Computed values

r2SCAN+rVV10 run on orthorhombic Bi4Te3Se3 in Pmn21 finished: magnetic moment = 0.00 μB per atom
HSEsol run on tetragonal AuAgCs2Cl6 in I4/mmm finished: calculated band gap = 1.52 eV
HSEsol run on tetragonal SrBaI4 in I41/amd finished: calculated band gap = 3.99 eV
r2SCAN run on monoclinic Mn2CuSrO6 in C2/m finished: magnetic moment = 0.00 μB per atom
r2SCAN run on orthorhombic TiCoCuO4 in Imma finished: density = 5.20 g/cm³, energy above competing phases = 127 meV/atom, cohesive energy = 5.46 eV/atom
r2SCAN run on RhVO4 in Cmm2 finished: volume = 10.2 Å³ per atom
r2SCAN+rVV10 run on LaScSe3 in Pnma finished: formation energy = -2.19 eV per atom
r2SCAN+rVV10 run on tetragonal Ti2BiKO6 in I4mm finished: depth of the polar well = 85.3 meV per atom, barrier to reversing the polarisation = 85.3 meV per atom
r2SCAN run on Na3TaS4 in I-43m finished: density = 3.43 g/cm³, energy above competing phases = 37 meV/atom, cohesive energy = 4.19 eV/atom
r2SCAN+U fit to orders, Monte Carlo run on rhombohedral VTiO3 in R3c, transition: Néel finished: Néel temperature by the fit to orders = 170 K
PBE run on orthorhombic MnCrB in Fddd finished: magnetic moment = 0.00 μB per atom
r2SCAN+rVV10 run on AgI in F-43m finished: shear modulus = 4 GPa, Young's modulus = 12 GPa; vs experiment: AgI (wurtzite, P63mc): shear modulus 4.39 GPa (298 K, Hill average of measured single-crystal constants, ultrasonic pulse); AgI (β, P63mc): Young's modulus 12 GPa